formula; symmetry; system; method; result
AlSSm2; Cmcm; (111)-oriented surface; r2SCAN meta-GGA; γ_surf 0.86 J/m^2
LaO3Sr2; Immm; -; r2SCAN meta-GGA; ρ_ph(300 K) along the best-conducting direction (r2SCAN, SOC-corrected where applicable) 29.62 micro-ohm cm
defect chalcopyrite Ga2Te4Zn; I-4; -; r2SCAN meta-GGA; "maximum electromechanical coupling coefficient k_t² 0.0 %; highest longitudinal piezoelectric charge constant 0.9 pC/N; maximum longitudinal piezoelectric stress coefficient 0.04 C/m2; maximum effective transverse piezoelectric coefficient e31,f 0.04 C/m2; largest g_33 over all crystal orientations 8.7 mV m/N; highest thin-film figure of merit for energy harvesting (e31,f²/ε) 0.0 GPa"
B1 MgSe; -; -; r2SCAN meta-GGA; "r2SCAN phonon thermal conductivity in the a direction at 300 K from Boltzmann transport theory 10.79 W/m·K; b-axis lattice thermal conductivity at 300 K from the Boltzmann transport equation with r2SCAN 10.79 W/m·K; lattice thermal conductivity along the c axis at 300 K (BTE, r2SCAN) 10.79 W/m·K; r2SCAN BTE mean free path Λ_50 at 50% thermal conductivity accumulation at 300 K 87.7 nm; isotopically pure average lattice thermal conductivity at 300 K (r2SCAN, BTE) 11.15 W/m·K; fractional four-phonon contribution to the inverse lifetime of heat-carrying phonons at 300 K from Boltzmann transport theory at the r2SCAN level 20.0 %"
In3O12Sb5; I-43m; -; r²SCAN, averaged at 300 K, over all directions; direction-averaged hole mass 4.30 m₀
Cu2Sn2Y; P4/nmm; -; Meep, on r²SCAN; "wire grid polariser extinction ratio (ER) at 193 nm 13.9 dB; optical transmittance of the wire grid at a wavelength of 193 nm 29 %"
Co2FeAl; Fm-3m; -; r²SCAN+DMFT at 600 K with a fixed double counting; "light transmittance τ_v (metal film, thickness 10 nm, DMFT) 23 %; paramagnetic gap from the DMFT optics calculation 0.0 eV; conductivity spectral weight from 0 to 0.5 eV in DMFT, normalised to its band-theory value 54 %; α_DMFT(λ = 5000 nm) 19.4 per μm; DMFT-calculated reflectivity R at λ = 5000 nm 77 %; DMFT solar absorptance of a flat surface 37.2 %"
Zr3AlN; Cmcm; (130) surface; r2SCAN meta-GGA; γ_surf 1.81 J/m^2
AlGe3Ti2; Pmmn; spin-orbit: if heavy; r2SCAN meta-GGA; r2SCAN square-wire resistivity ρ (w = 8 nm, T = 300 K, any SOC correction included) 29.6 micro-ohm cm
YCr(BO3)2; R-3; -; HSE06 with independent particles, at long wavelengths; "static-limit birefringence Δn(0) at the HSE06 independent-particle level 0.072; n(0) (HSE06, IPA) 1.82"
Hf5N5Sc; C2/m; -; r2SCAN meta-GGA; ρ(300 K) 34.5 micro-ohm cm
LiPd5; C2/m; -; r2SCAN meta-GGA; enthalpy of formation -0.16 eV/atom